tetragonal Ta2NbMo5 (I4/mmm, no. 139), (100) surface plane, 6.7 Å film | PBEsol | E_surf 3.14 J/m^2
orthorhombic Mo4N3 (Imm2, no. 44), substitutional oxygen impurity at the nitrogen site (ON) (site 2 of 2), 11.1% O | HSE06 | electronic density of states near the Fermi level (within about 0.4 eV) 0.295 states/eV per atom
monoclinic MgSiPAs (Cc, no. 9), (010) surface plane, 4.1 Å film | HSE06 | average distance from each atom to its closest neighbor 2.285 Å | separation of the film's two opposite outermost atomic planes 3.219 Å | shortest interatomic distance 2.161 Å
rhombohedral AuInSn2 (R3m, no. 160), (11-20) surface plane, 4.3 Å film | r2SCAN (remark: doubtful) | electronic density of states near the Fermi level (within about 0.2 eV) 0.474 states/eV per atom
orthorhombic ZrRuAl (Cmcm, no. 63), neutral ruthenium vacancy (VRu), 36-atom cell, from the pure elements | MACE-MPA-0 (machine-learned potential) | formation energy 2.14 eV
Mo5Ir4Ni (P4/mmm), (101) surface, 10.8 Å film | LDA | electronic density of states near the Fermi level (within about 0.2 eV) 0.870 states/eV per atom
Ba2PN3 (P-1), (001) surface, 18.8 Å film | PBEsol | E_surf 0.82 J/m^2
orthorhombic CuSiO3 (Pmma, no. 51), substitutional niobium impurity at the silicon site (NbSi), 25% Nb | r2SCAN+rVV10 (remark: not the ground state) | lattice constant a 7.865 Å | unit-cell parameter b 2.952 Å | lattice constant c 4.925 Å | average bond length at the dopant site (4 nearest neighbors) 1.851 Å | relative change in volume per atom 2.051 %